DFT results

We ran r2SCAN+rVV10 on the polar Pca2₁ phase of HfO₂ with 9.38 cat.% Sc and 9.38 cat.% V (zero stress, one Hf₂₆Sc₃V₃O₆₄ special quasirandom structure (SQS)) and found that its effective coordination number of O is 3.1 and its mean bond length of O is 2.076 Å.
We ran r²SCAN on an O atom (bonded to 1 In and 2 Ga; 2.98 Å from the defect) at an O vacancy with one H 3.7 Å away (charge -1; as H on metal; the missing O was bonded to 1 In, 1 Ga and 2 Zn; the metals nearest to the vacant site are Ga at 1.2 Å, Ga at 1.7 Å, Ga at 2.8 Å, Zn at 3.0 Å and In at 3.3 Å) in a-InGaZnO₄ (cooling rate 3 K/ps) (remark: such values missed their lab check; a learned potential made the glass; it may ionize in a larger cell; metals trap two of the electrons, and in HSE06 such forms are almost never as stable as charge +1) and found that its quadrupole coupling C_Q of ¹⁷O is 3.99 MHz and its field-gradient asymmetry η is 0.34.
We ran HSE06-D3(BJ)//r2SCAN+rVV10 on the reaction O-SiCl3* + H2 → O-SiHCl2* + HCl (co-reactant's ligand exchange; following O-H* + SiCl4 → O-SiCl3* + HCl; the grafted Si is bonded to one O of the surface) on α-cristobalite SiO2(101) with 4.9 single silanols per nm² (1.63 nm² cell) and found that its calculated gap of the thin slab with its surface states (before the step) is 7.70 eV, its highest occupied level of the slab (before the step, relative to vacuum) is -9.14 eV, its lowest unoccupied level of the slab (before the step, relative to vacuum) is -1.44 eV, its calculated gap of the thin slab with its surface states (at the transition state) is 6.15 eV, its calculated gap of the thin slab with its surface states (after the step, with any gaseous product gone) is 7.65 eV and its highest occupied level of the slab (after the step, with any gaseous product gone, relative to vacuum) is -8.94 eV.
When interstitial C (2.1 Å into the monoclinic HfO2(010) from the electrode's outer plane; nearest its centre are C at 0.0 Å, Ti at 1.9 Å and Hf at 2.1 Å) in a stack of HfO₂ (monoclinic, (010) orientation) between TiN(001) electrode layers is calculated with PBEsol on r2SCAN geometries (remark: atoms' shifts narrowly missed their lab check; one small model of the interface; the stack has a lower, rebuilt form; includes a wider rearrangement of the stack; atoms move off their sites), the initial-state O 1s binding-energy shift caused by the defect (one atom 3.2 Å from the defect's centre) is -0.38 eV, the initial-state O 1s binding-energy shift caused by the defect (one atom 3.4 Å from the defect's centre) is -0.76 eV and the initial-state Ti 2p binding-energy shift caused by the defect (one atom 3.6 Å from the defect's centre) is 0.08 eV.
We ran HSE06 on the (V_Si + B_Si) complex in zinc-blende SiGe (alloy with ordered site occupancy, spin-only moment 0 μ_B at charge state +1, 1 μ_B at charge state 0) (remark: the same atoms are lower as another defect; such energies were too low in their lab check) and found that its vertical emission energy if radiative (electron capture at charge +1) is 0.83 eV, its vertical photoionization energy (electron release from charge 0) is 1.07 eV and its vertical photoionization energy (hole release from charge +1) is 0.26 eV.
When Be-doped InAlP₂ (P-4m2, 6.25% of Al sites substituted, 6.8×10²⁰ cm⁻³) (ordered alloy, periodically repeated neutral dopants, lattice constants fixed at the undoped r2SCAN values, no SOC) is calculated with HSE06 on r2SCAN geometries (remark: not checked against measurements), the number of free holes per dopant is 1 and the calculated band gap of the undoped host is 2.267 eV.
When the protonolysis reaction SiI₃CH₃(g) + HI(g) → SiI₄(g) + CH₄(g) is calculated with ωB97X-D3(BJ), the Si-C distance (reacting bond in the first reactant) is 1.85 Å, the Si-C Mayer bond order (reacting bond in the first reactant) is 1.20, the Hirshfeld charge on the Si in the first reactant is 0.23 e, the H-I distance (reacting bond in the second reactant) is 1.61 Å and the H-I Mayer bond order (reacting bond in the second reactant) is 0.99.
We ran LAK on r2SCAN geometries on an O atom (bonded to 1 In and 2 Ga; 2.69 Å from the defect) at interstitial H (charge -1; as H on metal; nearest metals In at 1.8 Å, Ga at 1.9 Å, Ga at 2.6 Å, In at 2.7 Å and Ga at 3.2 Å) in amorphous In-Ga oxide (In:Ga = 1:2) (remark: such values missed their lab check; a learned potential made the glass; usually not the lowest form at this charge) and found that its quadrupole coupling C_Q of ¹⁷O is 4.94 MHz.